We ran r2SCAN meta-GGA on Cu3PTe2S2 [Pmn21] and found that its incompressibility is 66 GPa. We ran r2SCAN+rVV10, at 300 K with vibrations on Ge3As2P [C2/m] and found that its vibrationally corrected r²SCAN volume at room temperature is 23.00 A^3/atom.